pristine α-MoO3(010), ligand transfer O* + MoF6 → O-MoF5* + F*, which hands F to a top Mo atom (originally bonded to 6 O), periodic surface cell, 1.29 nm² in area
functional: transition-state theory on ωB97M-V//r2SCAN+rVV10
remark: not checked against measurements; a higher saddle may lie on the way; a lower path may exist; the slab may be too thin
log10 of the rate of crossing the barrier in s⁻¹ (from the gas at 1 Torr, per free site, 150 °C): -10.1
log10 of the rate of crossing the barrier in s⁻¹ (from the gas at 1 Torr, per free site, 250 °C): -8.1
log10 of the rate of crossing the barrier in s⁻¹ (from the gas at 1 Torr, per free site, 350 °C): -6.6
log10 of the rate constant of crossing the barrier in s⁻¹ (from the adsorbed state, 150 °C): -3.0
log10 of the rate constant of crossing the barrier in s⁻¹ (from the adsorbed state, 250 °C): -0.2
log10 of the rate constant of crossing the barrier in s⁻¹ (from the adsorbed state, 350 °C): 1.6

MFM capacitor at V = 0 (film: Pca21 ZrO2 (001), both electrodes: ZrB2 (0001) with B termination), 8 cation layers thick, AlB2-type ZrB2 strained to match the film, abrupt interfaces, single domain, polarization referenced to cubic fluorite
functional: r2SCAN+rVV10
remark: not checked against measurements
lower principal strain of the electrode to fit the film (positive if tensile): -4.1 %
higher principal strain of the electrode to fit the film (positive if tensile): -3.9 %

amorphous HfO2 between Ru(0001) electrodes, O atom (bonded to 3 Hf at 2.02 to 2.15 Å; 1.6 Å from the defect's centre; 3.1 Å into the amorphous HfO2 from the electrode's outer plane) at an O vacancy (2.2 Å into the amorphous HfO2 from the electrode's outer plane) in a stack
functional: PBEsol ΔSCF on r2SCAN geometries
remark: atoms' shifts narrowly missed their lab check; one small model of the interface; the stack has a lower, rebuilt form; includes a wider rearrangement of the stack
core-level O 1s binding-energy shift (relative to the same atom without the defect): -0.30 eV
initial-state part of the O 1s shift (relative to the same atom without the defect): -0.18 eV
final-state (screening) part of the O 1s shift (relative to the same atom without the defect): -0.12 eV

amorphous InGaZnO4, Ga atom (bonded to 4 O; 3.91 Å from the defect) at an O vacancy (charge +2; the missing O was bonded to 2 In and 2 Zn; nearest metals Zn at 2.2 Å, In at 2.3 Å, In at 2.4 Å, Zn at 2.5 Å and Zn at 3.4 Å)
functional: DFT (r2SCAN)
remark: such values missed their lab check; a learned potential made the glass
quadrupole coupling C_Q of ⁷¹Ga: 19.1 MHz
field-gradient asymmetry η: 0.45

Mo(CO)6 adsorption on Ge(100)-2×1 with a single Cl on each atom of every dimer, non-dissociative adsorption, θ = 0.78 nm⁻²
functional: r2SCAN+rVV10
deformation energy of the surface: 0.15 eV
deformation energy of the adsorbate: 0.00 eV
interaction energy of the deformed adsorbate and surface: -0.64 eV
nonlocal dispersion term of the adsorption energy: -0.49 eV

Al at a (10-12)[1-210] STGB in hcp Ru, replacing Ru, 2.92 solute atoms per nm²
functional: r2SCAN + Landauer transport
remark: this method missed its lab check on pure metals' clean boundaries; may not be converged
specific resistance added to the clean boundary's: 0.039 fΩ m²
specific resistance: 0.583 fΩ m²
mean electron reflection probability: 50.4 %
Landauer conductance per area: 0.8631 ×10¹⁵ S/m²

gas-phase reaction TiCl3(acac) → TiCl2(acac) + Cl, acac: acetylacetonato
functional: a collision-limit estimate on ωB97M(2)//PBE0-D3(BJ)
remark: not checked against measurements
log10 of an upper bound on the high-pressure rate constant in s⁻¹ (200 °C): -16.7
log10 of an upper bound on the high-pressure rate constant in s⁻¹ (300 °C): -10.8
log10 of an upper bound on the high-pressure rate constant in s⁻¹ (400 °C): -6.7

a-HfO2, reaction Hf-O + H2 → Hf-H + H-O of one molecule with one Hf-O bond, attack at the Hf of one HfO7 unit, on a typical 2.17 Å bond whose leaving O is shared by 4 Hf at 101°, 106° and 130° to it
functional: rev-vdW-DF2 on r2SCAN+rVV10 geometries
remark: not checked against measurements; a learned potential made the glass; the search is unsure in glasses with a metal
energy of the molecule beside the bond before it reacts (relative to the free gas and the empty glass): 0.44 eV

isolated Cu adatom on O-terminated TiN(111) (a full O monolayer in place of the next N layer)
functional: r2SCAN+rVV10
remark: this method missed its lab check on metal adatoms; an idealized termination
adsorption energy from the free atom (negative if bound): -1.998 eV

a free-standing (0001) film of 6 cation layers cut from wurtzite (P63mc) AlN, 2×2 cell, with 4 × (F⁻ added on the positive face and H⁺ added on the negative face) per 33 Å² cell
functional: LDA on r2SCAN+rVV10 geometries
remark: not checked against measurements; unsure, as the film's gap is nearly or fully closed in r2SCAN+rVV10; includes the effect of the field from its faces' net charge
excess energy per surface area (mean of both faces, relative to the crystal and free HF at 0 K): -0.059 J/m²
energy relative to the bulk wurtzite (P63mc) phase and free HF at 0 K: -10.2 meV per cation
energy change from the bare film (per pair of charges put on the faces, taking up HF, negative if favorable): -3.921 eV

clean RuAl(110) surface, Si atom (bonded to C and 3 Cl) of intact adsorbed SiMeCl3, adsorption density 1.00 nm⁻²
functional: PBEsol ΔSCF on r2SCAN+rVV10 geometries
remark: not checked against measurements; at best metastable, as a reacted form is lower
core-level Si 2p3/2 binding-energy shift (relative to Si bonded to C and 3 Cl in gaseous SiMeCl3, after adding the adsorbate-free surface's work function): -1.49 eV

one Ar atom on free-standing monolayer h-BN with a ten-atom hole (two fused rings) whose 8 rim atoms each carry one H, the relaxed defect's two sides differ, and one is called the upper
functional: transition-state theory on HSE06-D3(BJ) on r2SCAN+rVV10 geometries
remark: not checked against measurements; rough, by a factor of ten or more; no tunnelling
log10 of the rate of crossing the barrier through the sheet in s⁻¹ (per opening, from the gas at 1 bar, 25 °C): 0.2
log10 of the rate of crossing the barrier through the sheet in s⁻¹ (per opening, from the gas at 1 bar, 400 °C): 3.7

clean Si(001)-2×1, band of the symmetric Ge-H stretch of GeH3 bonded to Ge (one mode per cell) at the reacting site after the step GeH4(g) → GeH3* + H* (at neighbouring atoms of two dimers in one row (bare Ge and bare Ge)), 2.4 nm² cell
functional: rev-vdW-DF2
remark: the product may have lower forms
harmonic wavenumber: 2043 cm-1

fcc Cu, substitutional iron impurity
functional: DFT (r2SCAN)
remark: the same calculation in PBEsol missed its lab check
relaxation volume: 1.3 Å³
slope of the formation energy with tensile biaxial strain in the (111) plane: -17 meV/%
slope of the formation energy with tensile strain under uniaxial stress along [100]: -2 meV/%

Al0.83Sc0.17N in the NaCl (B1) structure containing 2.08% lutetium on the metal sites, zero external stress, random alloy modelled by one Al39Sc8LuN48 SQS
functional: HSE06 on r2SCAN+rVV10 geometries
remark: not checked against measurements
highest filled level relative to the wurtzite phase's (aligned at the anions): 1.25 eV
lowest empty level relative to the wurtzite phase's (aligned at the anions): -0.68 eV

gas-phase dissociative electron attachment e⁻ + AsMe2 → AsMe + CH3⁻
functional: B2GP-PLYP-D3(BJ)//ωB97X-D3(BJ)
remark: not checked against measurements
thermochemical threshold energy at 0 K: 2.52 eV